First-principles data

When BiPtI (Cmcm) is calculated with r2SCAN+rVV10, the volumetric mass density is 10.32 g/cm^3, the cohesive energy is 3.51 eV/atom and the density of states at the Fermi level is 0.371 per eV per atom.
We ran r2SCAN+rVV10 on Rb3Tl5 (C2/c) and found that its volumetric mass density is 6.85 g/cm^3, its energy above the lowest-energy combination of other phases is 37 meV per atom, its cohesive energy is 1.91 eV/atom and its density of states at the Fermi level is 0.29 per eV per atom.
We ran r2SCAN+rVV10 on In2SeS (R3m) and found that its volumetric mass density is 5.08 g/cm^3, its energy above the lowest-energy combination of other phases is 13 meV per atom and its cohesive energy is 3.44 eV/atom.
When MgNb2O3N2 (Cmcm) is calculated with DFT (r2SCAN), the volumetric mass density is 4.74 g/cm^3 and the cohesive energy is 6.27 eV/atom.
When Zr2Te3I (P3m1) is calculated with rev-vdW-DF2, the volumetric mass density is 6.22 g/cm^3, the energy above the lowest-energy combination of other phases is 46 meV per atom and the density of states at the Fermi level is 0.63 per eV per atom.
We ran r2SCAN+rVV10 on Na3CuI4 (I-43m) (no spin) and found that its volumetric mass density is 4.41 g/cm^3 and its cohesive energy is 2.72 eV/atom.
We ran DFT (r2SCAN) on ZrBeB (Pmma) and found that its volumetric mass density is 5.22 g/cm^3, its energy above the lowest-energy combination of other phases is 38 meV per atom, its cohesive energy is 5.84 eV/atom and its density of states at the Fermi level is 0.29 per eV per atom.
We ran r2SCAN+rVV10 on stannite Ag2CdGeSe4 (I-42m) and found that its volumetric mass density is 5.72 g/cm^3 and its cohesive energy is 3.15 eV/atom.